{"compound": "Hf₂ZrSnSe₈", "system": "freestanding sheet", "method": "revPBE", "remark": "doubtful: it includes the strain energy of another functional's geometry", "mixing energy relative to isostructural Hf₃ZrSe₈ and ZrSn₃Se₈ sheets [meV per atom]": 20.57}